First-principles data

Formula & System & Functional & Remark & Thermochemical threshold energy at 0 K [eV] \\
\hline
electron-impact cracking of Ti(GeH₃)Cl₃ gas to TiCl₃⁺ + GeH₃ + 2e⁻ & - & ωB97M-V//ωB97X-D3(BJ) & not checked against measurements & 10.64 \\
the gas-phase dissociative electron attachment e⁻ + Sb(NMe2)3 → Sb(NMe2)2⁻ + NMe2 & - & PBE0-D3(BJ)//ωB97X-D3(BJ) & not checked against measurements & 1.18 \\
the gas-phase ion-pair formation e⁻ + W(iPr)F5 → W(iPr)F4⁺ + F⁻ + e⁻ & - & r2SCAN-D4//ωB97X-D3(BJ) & not checked against measurements & 9.04 \\
gas-phase ion-pair formation e⁻ + SiCl2(SMe2) → SiCl2⁻ + Me2S⁺ + e⁻ & - & CCSD(T)//ωB97X-D3(BJ) & not checked against measurements & 8.18 \\
the gas-phase dissociative ionization e⁻ + AlH(NCO) → Al(NCO)⁺ + H + 2 e⁻ & - & PBE0-D3(BJ)//ωB97X-D3(BJ) & not checked against measurements & 10.63 \\
gas-phase dissociative electron attachment e⁻ + i-C3F7 → CF3CCF3⁻ + F & parent molecule: heptafluoroisopropyl radical & ωB97M-V//ωB97X-D3(BJ) & not checked against measurements & 2.07 \\
electron-induced dipolar dissociation of gaseous Ge(NCO)₄ into Ge(NCO)₃⁺ and NCO⁻ & - & PBE0-D3(BJ)//ωB97X-D3(BJ) & not checked against measurements & 8.73 \\
the gas-phase dissociative ionization e⁻ + In(NCO)2 → In(NCO) + NCO⁺ + 2 e⁻ & - & ωB97M-V//ωB97X-D3(BJ) & not checked against measurements & 13.36 \\
dissociative electron ionisation of an isolated PtOF molecule into PtO⁺, atomic fluorine and 2 outgoing electrons & - & B2GP-PLYP-D3(BJ)//ωB97X-D3(BJ) & not checked against measurements; a ground state's spin is unsure & 13.80 \\
gas-phase dissociative electron attachment e⁻ + Hf(OMe)4(NCMe) → Hf(OMe)4⁻ + MeCN & NCMe: acetonitrile & B2GP-PLYP-D3(BJ)//ωB97X-D3(BJ) & not checked against measurements & 1.15 \\
gas-phase dissociative ionization e⁻ + TiCl3(NHMe) → TiCl2(NHMe) + Cl⁺ + 2 e⁻ & - & B2GP-PLYP-D3(BJ)//ωB97X-D3(BJ) & not checked against measurements & 17.14 \\
gas-phase SH⁺ formation via e⁻ + Sc(SH)₃ → Sc(SH)₂ + SH⁺ + 2e⁻ & - & PBE0-D3(BJ)//ωB97X-D3(BJ) & not checked against measurements & 14.27 \\
electron-impact cracking of AlCl(OH)₂ gas to AlCl(OH)⁺ + OH + 2e⁻ & - & PBE0-D3(BJ)//ωB97X-D3(BJ) & not checked against measurements & 12.89 \\
gas-phase dissociative ionization e⁻ + HfCp(NMe2)2 → Hf(NMe2)2 + Cp⁺ + 2 e⁻ & - & PBE0-D3(BJ)//ωB97X-D3(BJ) & not checked against measurements & 12.49 \\
gas-phase dissociative ionization e⁻ + Hdmpd → (CH3)2CCHC(CH2)2 + H⁺ + 2 e⁻ & parent molecule: 2,4-dimethyl-1,3-pentadiene & r2SCAN-D4//ωB97X-D3(BJ) & - & 17.11 \\
gas-phase DEA reaction P(O)H₂ + e⁻ → P(O)H + H⁻ & - & r2SCAN-D4//ωB97X-D3(BJ) & not checked against measurements & 1.65 \\
reaction IrCl(PF₃)(g) + e⁻ → Ir(PF₃)⁺(g) + Cl⁻(g) + e⁻ & - & PBE0-D3(BJ)//ωB97X-D3(BJ) & not checked against measurements & 8.18 \\
the gas-phase dissociative electron attachment e⁻ + MoCp2F2 → MoCpF2⁻ + Cp & - & PBE0-D3(BJ)//ωB97X-D3(BJ) & not checked against measurements & 1.19 \\
gas-phase dissociative ionization e⁻ + NsBu2 → CH3CH2CHNCH(CH3)CH2CH3 + CH3⁺ + 2 e⁻ & parent molecule: di-sec-butylaminyl radical & CCSD(T)//ωB97X-D3(BJ) & not checked against measurements & 10.58 \\
dissociative ionization of gaseous TiOF into TiF + O⁺ + 2 e⁻ by electron impact & - & B2GP-PLYP-D3(BJ)//ωB97X-D3(BJ) & not checked against measurements & 20.59 \\
the gas-phase ion-pair formation e⁻ + SnH3(NCO) → SnH3⁺ + NCO⁻ + e⁻ & - & CCSD(T)//ωB97X-D3(BJ) & not checked against measurements & 7.98 \\
dissociative ionization of gaseous WOCl into WCl + O⁺ + 2 e⁻ by electron impact & - & PBE0-D3(BJ)//ωB97X-D3(BJ) & not checked against measurements & 21.17 \\
gas-phase dissociative electron attachment e⁻ + ZrCl3(OEt) → ZrCl3⁻ + OEt & - & r2SCAN-D4//ωB97X-D3(BJ) & not checked against measurements; a ground state's spin is unsure; a structure keeps a stray imaginary mode & 3.54 \\
dissociative ionization of gaseous TiFCl₂ into TiFCl + Cl⁺ + 2 e⁻ by electron impact & - & CCSD(T)//ωB97X-D3(BJ) & not checked against measurements & 17.68 \\